the gas-phase dissociative electron attachment e⁻ + LaCl3(OMe2) → LaCl2(OMe2)⁻ + Cl was studied in r2SCAN-D4//ωB97X-D3(BJ) (remark: not checked against measurements), where its 0 K thermochemical limit for the reaction equals 4.84 eV. the gas-phase electron collision with CF₃CF=CH₂ that yields a singly charged atomic fluorine cation, neutral CH₂CFCF₂ and 2 free electrons (parent molecule: 2,3,3,3-tetrafluoropropene) was studied in CCSD(T)//ωB97X-D3(BJ), where its 0 K thermochemical limit for the reaction equals 22.39 eV. the gas-phase dissociative ionization e⁻ + SiPh(OMe)3 → SiPh(OMe)2 + OCH3⁺ (rearranged) + 2 e⁻ was studied in ωB97M-V//ωB97X-D3(BJ) (remark: not checked against measurements), where its 0 K thermochemical limit for the reaction equals 12.47 eV. Within r2SCAN-D4//ωB97X-D3(BJ), W(CO)(PH₃)⁻ formation through loss of neutral CO in DEA to gaseous W(CO)₂(PH₃) (remark: not checked against measurements) is found to have a 0 K thermochemical limit for the reaction of 1.79 eV. Within r2SCAN-D4//ωB97X-D3(BJ), the gas-phase dissociative ionization e⁻ + SiMe(NH2) → SiMe⁺ + NH2 + 2 e⁻ (remark: not checked against measurements) is found to have a 0 K thermochemical limit for the reaction of 11.49 eV. Within r2SCAN-D4//ωB97X-D3(BJ), the gas-phase dissociative ionization e⁻ + SiCpF → SiF + Cp⁺ + 2 e⁻ (remark: not checked against measurements) is found to have a 0 K thermochemical limit for the reaction of 11.40 eV. the gas-phase dissociative electron attachment e⁻ + Al(acac)3 → Al(acac)2 + acac⁻ (acac: acetylacetonato) was studied in ωB97M-V//ωB97X-D3(BJ) (remark: not checked against measurements), where its 0 K thermochemical limit for the reaction equals 1.87 eV. Within ωB97M-V//ωB97X-D3(BJ), the gas-phase ion-pair formation e⁻ + Ni(CO)2(NCMe) → Ni(CO)2⁻ + MeCN⁺ + e⁻ (NCMe: acetonitrile) (remark: not checked against measurements; the double hybrid and the other functionals disagree) is found to have a 0 K thermochemical limit for the reaction of 12.30 eV.